r2SCAN with the RPA's correction predicts that a neutral Pt vacancy in HfPt7 [Fm-3m] has an energy of a vacancy of Pt with the RPA's correction of 1.42 eV.